Calculated properties

At the PBEsol level, a (10-12) slab of LiPdSb (lithium palladium antimonide) (space group P6_3/mmc, hexagonal) shows a surface energy of 0.61 J/m2.
According to r²SCAN, Zr24W7ReN48 (zirconium tungsten rhenium nitride) (space group Cm, monoclinic) has a volume of 12.5 Å³/atom.
According to r²SCAN, NaRu2GeN (space group Cmcm, orthorhombic) has an energy of formation of -0.14 eV/atom.
According to the study of adsorption in BEEF-vdW (on RPBE's structures), the (210) surface of NiRhAs (space group Pnma) (slab: large) has a spread of the adsorption energy of C over BEEF-vdW's ensemble of 0.32 eV, a spread of the adsorption energy of CH3 over BEEF-vdW's ensemble of 0.16 eV and a spread of the adsorption energy of C less that of CH3 over BEEF-vdW's ensemble of 0.25 eV.
At the r²SCAN level, TiTaN (titanium tantalum nitride) (space group Cmmm, orthorhombic) shows a density of 10.48 g/cm³, an energy above competing phases of 121 meV/atom, a cohesive energy of 7.00 eV/atom and a states at Fermi level of 0.51 per eV per atom.
According to HSE06, orthorhombic SrSnO3 (space group Pnma) has a calculated band gap of 3.60 eV. Experiment gives it an optical gap of 4.06 eV (perovskite).
According to r2SCAN+U+rVV10, ErCrO3 (space group Pnma) has a hole mass in the lightest direction of 3.36 mₑ, a hole mass in the heaviest direction of 4.03 mₑ, a distance from the holes' edge to the other spin's of 0.00 eV and a holes' distance to the next band at their edge of 0.00 eV.
At the r²SCAN level, intermetallic CaNi3 (space group R-3m, rhombohedral) shows a volume of 14.2 Å³/atom.
According to r²SCAN, a (01-15) slab of intermetallic Zr2Zn3Ga (space group R-3m, rhombohedral) has a surface energy of 1.67 J/m2.
According to r2SCAN, against HSE06's band edges, a substitutional Cu impurity at the Zn site in ZnAlPS (space group R3m, rhombohedral) has a defect's acceptor level, above the valence-band top of 1.00 eV and a defect's deepest level, from the nearer band edge of 1.00 eV.
At the r2SCAN+rVV10 level, Er4GeSe3 (space group I4/mmm, tetragonal) shows an energy of formation of -1.87 eV/atom.
According to HSE06, CuHg2InSe4 (copper mercury indium selenide) (space group Cm, monoclinic) has a calculated least direct gap of 0.24 eV and a calculated band gap with spin-orbit coupling of 0.19 eV.
At the r²SCAN level, NbFeB3 (niobium iron boride) (space group Cmcm, orthorhombic) shows a shear modulus of 207 GPa and a Young's modulus of 488 GPa.
According to r²SCAN, Co23Rh24InAs24 (cobalt rhodium indium arsenide) (space group Pm, monoclinic) has an energy of formation of -0.22 eV/atom.
At the the study of a defect in HSE06 (with r2SCAN+rVV10's lattice and size correction) level, a substitutional Hf impurity at the Sb site in Bi4Sb2S9 (space group C2/c, monoclinic) shows a defect's donor level by HSE06, below the conduction-band bottom of 0.10 eV and a defect's deepest level by HSE06, from the nearer band edge of 0.10 eV.
At the r²SCAN level, a (10-14) slab of Ta6C3N (space group R3, rhombohedral) shows a surface energy of 2.91 J/m2.
At the r²SCAN level, a (1 1 0) slab of Sc4Sb3 (scandium antimonide) (space group I-43d, cubic) shows a work function of 3.24 eV.
At the r²SCAN level, a (01-18) slab of Zr4CuC2N (space group R-3m, rhombohedral) shows a surface energy of 1.46 J/m2.
According to r²SCAN, glaserite-type Rb3YV2O8 has a density of 3.90 g/cm³, an energy above competing phases of -32 meV/atom and a cohesive energy of 5.54 eV/atom.
At the r2SCAN+rVV10 level, full-Heusler MgPd2Sb shows a net moment of 0.00 μB/atom.
At the r2SCAN+rVV10 level, MgMnF5 (space group P-1) shows a largest atomic moment of 3.22 μB, a magnetisation of 0.00 T and a lead of parallel spins over the best other order of -16 meV per magnetic atom.
According to r²SCAN, CrTi3V8O28 (space group R-3) has a calculated band gap of 0.57 eV.
At the r²SCAN level, grossite CaAl4O7 shows a density of 2.90 g/cm³, an energy above competing phases of 3 meV/atom and a cohesive energy of 6.34 eV/atom. Experiment gives CaAl4O7 (C2/c) a density of 2.9 g/cm³.
According to r2SCAN+rVV10, a (1 1 0) slab of pseudobrookite Sc2TiO5 has a semilocal ionisation energy of 6.70 eV and a semilocal electron affinity of 3.07 eV.